First-principles data

crystal; space group; case; functional; remark; result
Al₃Sc; Pm3̄m, #221; Ge impurity, rich limits set by the pure elements or spontaneous vacancies, ignoring other compounds; optB86b-vdW on r2SCAN geometries; the same calculation in r2SCAN missed its lab check; "activation energy for Al-vacancy-mediated diffusion at equilibrium under Al-rich conditions, referenced to the most stable site 2.29 eV; equilibrium activation energy Q for diffusion via Al vacancies in the Sc-rich limit, measured from its lowest-energy site 1.65 eV"
CuAl₂; I4/mcm, #140; Mn impurity, rich limits set by the pure elements or spontaneous vacancies, ignoring other compounds; DFT-r2SCAN; "this method missed its lab check; this route is in doubt"; "equilibrium activation energy Q for diffusion via Al vacancies in the Cu-rich limit, measured from its lowest-energy site 1.66 eV; activation energy for Al-vacancy-mediated diffusion at equilibrium under Al-rich conditions, referenced to the most stable site 2.11 eV"